Simulation summary

Calculations on WMo intermetallic [Cmme] with DFT-PBEsol yield a D(E) averaged from about 0.4 eV below to about 0.4 eV above EF of 0.542 states/eV per atom.
Calculations on the tantalum niobium carbide Ta5NbC3 [Cm] with DFT-PBEsol yield a D(E) averaged from about 0.4 eV below to about 0.4 eV above EF of 0.315 states/eV per atom.
Calculations on Mg2ZnSi2GeP6 [Cm] with DFT (r2SCAN) yield a D(E) averaged from about 0.4 eV below to about 0.4 eV above EF of 0.192 states/eV per atom.
With DFT-PBE, we obtain for a neutral missing Tl atom (V_Tl) (next to 2 In, 6 Tl and 4 Y) in Y2Tl5In intermetallic [I4/mmm] (32 atoms/cell) a D(E) averaged from about 0.4 eV below to about 0.4 eV above EF of 0.540 states/eV per atom.
With r²SCAN+D3(BJ)-ATM, we obtain for a neutral missing Al atom (V_Al) in zirconium aluminum carbide Zr5Al2C3 [C2/m] (30 atoms/cell) a D(E) averaged from about 0.4 eV below to about 0.4 eV above EF of 0.373 states/eV per atom.
Calculations on Hf2Se3Te [P3m1] with rSCAN yield a D(E) averaged from about 0.4 eV below to about 0.4 eV above EF of 0.135 states/eV per atom.
With optB88-vdW, we obtain for a neutral Pt vacancy (site 3 of 3) in Pt3S2Se4 [P3m1] (36-atom cell) a D(E) averaged from about 0.4 eV below to about 0.4 eV above EF of 0.380 states/eV per atom.
Calculations on a neutral single vacancy (V_Cu) in Cu (27 atoms/cell) with DFT (r2SCAN) yield a D(E) averaged from about 0.4 eV below to about 0.4 eV above EF of 0.259 states/eV per atom.
With BLYP, we obtain for the tantalum niobium nitride Ta2NbN3 [P-6] a D(E) averaged from about 0.4 eV below to about 0.4 eV above EF of 0.124 states/eV per atom.
Calculations on Nb4WCN4 [P3m1] with DFT (r2SCAN) yield a D(E) averaged from about 0.4 eV below to about 0.4 eV above EF of 0.201 states/eV per atom.
Calculations on a neutral missing Ta atom (V_Ta) (3-fold site) in tantalum niobium nitride TaNbN2 [Cm] (24 atoms/cell) with DFT-PBE yield a D(E) averaged from about 0.4 eV below to about 0.4 eV above EF of 0.265 states/eV per atom.
Calculations on Se on the P site (Se_P) in Sc2PCl3 [P4/mmm] (1/4 substitution) with AM05 yield a D(E) averaged from about 0.4 eV below to about 0.4 eV above EF of 0.228 states/eV per atom.